First-principles data

Li2TaNbO6 [R3], W substituting for Ta, 1 in 4; GGA-PBEsol (remark: doubtful); net spin magnetic moment per cell 0.331 μ_B; largest local magnetic moment (spin contribution) 0.142 μ_B
GeSiCSn [R3m], neutral Sn-on-Si antisite (Sn_Si), 28 atoms per supercell; WC; density of states N(E) averaged over approximately EF ± 0.4 eV 0.072 states/eV per atom
SnCu2Ag (100) [Pmn21], 8.9 Å slab; GGA-PBE; workfunction 4.43 eV
hafnium(IV) carbide [P63mc], C-site N (N_C) (site 1 of 2), with 25% nitrogen; PBE0 (remark: doubtful); net spin magnetic moment per cell 0.199 μ_B; largest local magnetic moment (spin contribution) 0.043 μ_B
PtZrSi [Pnma], neutral N in an interstitial position (N_i), 24-atom host supercell, chemical potentials taken from the elemental phases; GGA-PBE; energy of formation 0.50 eV
Be3B2O6 [P42/mnm]; GGA-PBEsol; effective mass of electrons 0.87 m0
TiGeSi (001) [C2/c], 10.8 Å slab; revPBE; density of states N(E) averaged over approximately EF ± 0.2 eV 0.629 states/eV per atom
rock-salt TiN [Fm-3m]; r²SCAN; N(EF) 0.410 states/eV per atom; avg. Fermi velocity vF 7.344 10⁵ m/s
NbWS4 [Cm], sheet, 1 layer; r2SCAN+rVV10+SOC (remark: doubtful: it includes the strain energy of another functional's geometry); E_f -1.05 eV/atom
InSc3N4 [Cmmm], In-site Hg (Hg_In), 1 in every 4 substituted; MACE-MPA-0 (machine-learned potential); ΔE_sub 2.45 eV
scheelite-type hafnium germanate, Hf-site Nb (Nb_Hf), 1 in every 4 substituted; GGA-PBE; ΔE_sub 3.52 eV
TiGe2O6 [C2]; GGA-PBE; E_f -1.99 eV/atom
PdPtSbSn [P3m1], (11-20) surface, 8.2 Å film; PET-OMAD-S (machine-learned potential); surface energy per unit area 1.02 J/m^2
AlGaNP [P3m1], neutral missing Ga atom (v_Ga), 36-atom host supercell, chemical potentials taken from the elemental phases; GGA-PBE; energy of formation 2.96 eV
tetratantalum hafnium pentacarbide (100) [C2/m], 13.7 Å slab; GGA-PBEsol; average nearest-neighbor distance 2.135 Å; distance between the top and bottom atomic planes of the slab 12.52 Å; shortest interatomic distance d_min 2.004 Å
YGdSb2 (11-20) [R-3m], 4.4 Å slab; r2SCAN+D3(BJ); E_vac − E_VBM 4.51 eV
Sb2SeTe2 [R3m]; r2SCAN+D4 (remark: doubtful: it includes the strain energy of another functional's geometry); E_f -0.15 eV/atom
B3 zinc monoxide, neutral missing Zn atom (v_Zn), 32-site supercell, μ_Zn at the Zn-rich limit; PW91 (remark: doubtful: it includes the strain energy of another functional's geometry); energy of formation 5.80 eV
Sn3Pt2 (0001) [P63/mmc], 6.5 Å slab; GGA-PBEsol; workfunction 3.93 eV
silicon(IV) oxide, (001) thin film, thickness ~9 Å, Se replacing the outermost O atoms; GGA-PBE; average nearest-neighbor distance 1.697 Å; distance between the outermost atomic planes 9.932 Å; separation between a replacement atom and the closest atom in the rest of the thin film 2.085 Å
SnPb3S4 [P4/mmm], neutral missing S atom (v_S) (next to 5 Pb and 1 Sn), 32 atoms per supercell; revPBE; calculated highest occupied to lowest unoccupied eigenvalue gap 0.000 eV
Al4YN5 [I4/m]; LDA (remark: doubtful: it includes the strain energy of another functional's geometry); E_f -1.54 eV/atom
Cu2SrAs2 (101) [I4/mmm], 7.7 Å slab; GGA-PBEsol; surface energy per unit area 0.77 J/m^2
B20 manganese monogermanide (001), 4.6 Å slab; RPBE; density of states N(E) averaged over approximately EF ± 0.2 eV 0.594 states/eV per atom; spin polarization near the Fermi level -22.32 %; largest local magnetic moment (spin contribution) 2.778 μ_B